Q: What does mBJ give for C3H9ClSn [P21/m] (at 2 GPa)?
A: The mean electron mass is 1.64 electron masses.

Task: estimate the DFT-r2SCAN result for Ca2CdSeO6 [Fm-3m, cubic].
Answer: mean electron mass 0.27 electron masses

Q: What does HSE06+D3 give for SiCl4 [I-43m, cubic] (P = 0.5 GPa)?
A: The mean electron mass is 0.62 electron masses.

Task: estimate the DFT-r2SCAN result for LaAlB2O6 [R-3] (remark: doubtful).
Answer: mean electron mass 3.67 electron masses

Q: What does DFT-HSE06 give for Ca2HgO3 [P-3m1, trigonal]?
A: The mean electron mass is 0.40 electron masses.

Q: What does HLE17 give for As2S2Se [R3m, rhombohedral]?
A: The mean electron mass is 0.23 electron masses.

Task: estimate the HLE17 result for Rb2Sb2TeSe3 [P1, triclinic].
Answer: mean electron mass 0.65 electron masses

Q: What does AM05 give for beta-Ge3N4 [P63/m] (+2.4% shear strain between [1-100] and [11-20])?
A: The mean electron mass is 0.27 electron masses.

Task: estimate the r2SCAN+D3(BJ)-ATM result for C8H10P2 [P21/c, monoclinic] (remark: doubtful).
Answer: mean electron mass 1.54 electron masses

Q: What does HSE06+D3 give for C7H9NO2S [P1] (at 2 GPa)?
A: The mean electron mass is 1.79 electron masses.

Task: estimate the BLYP result for NaInHfF6 [P312, trigonal] (+2% biaxial strain parallel to (10-10)).
Answer: mean electron mass 0.75 electron masses

Q: What does TM give for TiAgF6 [P-1, triclinic] (remark: doubtful)?
A: The mean electron mass is 1.72 electron masses.

Task: estimate the DFT-PBEsol result for GdNbO4 [C2/c] (-1% uniaxial strain along [010]) (remark: doubtful).
Answer: mean electron mass 2.85 electron masses

Q: What does DFT-HSE06 give for SrTeWO6 [P3, trigonal]?
A: The mean electron mass is 2.04 electron masses.

Task: estimate the PBEsol+D3(BJ) result for 2H-CuGaO2 (+2% uniaxial deformation along [0001], cell otherwise fixed).
Answer: mean electron mass 0.44 electron masses

Task: estimate the r2SCAN+rVV10 result for C10H4Br2N4S4 [P21/c, monoclinic].
Answer: mean electron mass 1.72 electron masses